DFT results

Experimentally, RbCl (Fm-3m) has a shear modulus of 7.73 GPa (rock salt, 300 K, Hill average from single-crystal stiffnesses, ultrasonic pulse), a Young's modulus of 19.73 GPa (NaCl structure, polycrystal, 298 K, Voigt-Reuss-Hill average of single-crystal constants, from single-crystal elastic constants), a C11 of 36.1 GPa (single crystal, 300 K), a C12 of 6 GPa (rocksalt), a C44 of 4.65 GPa (NaCl structure, single crystal, 298 K, adiabatic, ultrasonic) and a Poisson's ratio of 0.296 (rock salt, 300 K, Hill average of single-crystal elastic constants, resonance). SevenNet-0 (machine-learned potential) predicts that rock-salt rubidium chloride (#225) has a Voigt–Reuss–Hill shear modulus of 7.19 GPa, a Young's modulus (Voigt–Reuss–Hill average) of 18.09 GPa, a C11 of 26.84 GPa, a C12 of 5.24 GPa, a C44 of 5.45 GPa and a ν (Hill average) of 0.258. WC predicts that orthorhombic NbPt2 (#71) has a formation energy of -0.7 eV/atom. PET-MAD-S 1.6 (machine-learned potential) gives monoclinic ordered Ba0.5Sr0.5GeSe2 (#10) (remark: without LO-TO splitting) a top zone-centre optical mode of 171 cm-1. vdW-DF-C09 predicts that hexagonal CsKPdSi2 (#187) has a lowest Γ-point phonon frequency excluding acoustic modes (imaginary reported as negative) of 25.23 cm-1. HSE06 hybrid DFT predicts that trigonal Fe3Co4Ni3 (#156) (remark: doubtful: it includes the strain energy of another functional's geometry) has a formation energy of 0.0 eV/atom. PBEsol+DMFT gives rhombohedral VCr2GaO6 (#146) (remark: not the ground state) a largest lasting magnetic moment of any d shell in the paramagnetic regime of 2.914 μ_B and a largest equal-time local magnetic moment of any d shell of 3.052 μ_B. SCAN gives Ni2SiGe (Fm-3m) a V/N of 12 A^3/atom. WC predicts that rhombohedral Y3ScO6 (#148) has an electron effective mass m* of 0.54 m_e. rMGGAC gives WSi (P213) (+4.5% uniaxial strain along [111]) a density of states N(E) averaged over approximately EF ± 0.2 eV of 0.557 states/eV per atom. DFT (PBEsol) predicts that cubic SrCu3Si4O12 (#204) has a formation energy of -2.1 eV/atom. HSE06 hybrid DFT gives Sr2AgBi (P4/mmm) (started as P4/mmm (form 1)) (remark: doubtful: it includes the strain energy of another functional's geometry) a formation energy of -0.6 eV/atom. DFT (PBEsol) gives triclinic ordered Pd5Se0.5S3.5 (#1) (-2% uniaxial strain parallel to [010]) a density of states N(E) averaged over approximately EF ± 0.4 eV of 0.423 states/eV per atom, a strain-induced change in total energy of 1.896 meV per atom and a longitudinal stress in uniaxial tension (+) or compression (−) of -1.787 GPa. SCAN predicts that trigonal NaGeBiTe3 (#156) (+2% uniaxial strain parallel to [0001]) has an electron effective mass m* of 0.18 m_e. DFT-LDA predicts that rhombohedral borane trimethylamine complex (#160) (at a pressure of 3 GPa) has an electron effective mass m* of 1.45 m_e. MACE-MPA-0 (machine-learned potential) predicts that monoclinic BaIn4Sb2 (#12) (remark: doubtful: it relaxed to a cell whose proportions differ from the given one's by over 8%) has a formation energy of -0.3 eV/atom. HSE06 hybrid DFT predicts that tetragonal Hf2Mn (#139) (cell parameters taken from Ta2Mn) has a C13 of 137.2 GPa, a C33 of 349.6 GPa, a C44 of 87.86 GPa, a ν (Hill average) of 0.301, a longitudinal sound speed in the polycrystalline material of 4.834 km/s and a vt (polycrystal) of 2.577 km/s. EAM (force field) gives hexagonal Co4PdNi (#187) a compression modulus of 174 GPa. TM gives orthorhombic CrCu2 (#62) (remark: not the ground state; doubtful) a density of states N(E) averaged over approximately EF ± 0.4 eV of 0.891 states/eV per atom. SevenNet-l3i5 (machine-learned potential) gives Ba4CuNiF12 (C2/m) a lowest Γ-point phonon frequency excluding acoustic modes (imaginary reported as negative) of 16.49 cm-1. r2SCAN meta-GGA gives tetragonal VCo4Al3 (#123) a formation energy of -0.5 eV/atom. DFT-LDA gives Sc5Ga3N8 (Cmm2) (remark: doubtful: it includes the strain energy of another functional's geometry) a formation energy of -1.5 eV/atom. HSE06 hybrid DFT gives tetragonal CdMnSi (#129) (cell parameters taken from MgMnSi) a net magnetic moment μ of 1.3 μ_B/atom. HSE06 hybrid DFT predicts that GeSc2Te4 (I-4) has a computed energy band gap of 0.9 eV. DFT-LDA predicts that orthorhombic ScTeCl (#59) has a V/N of 27 A^3/atom.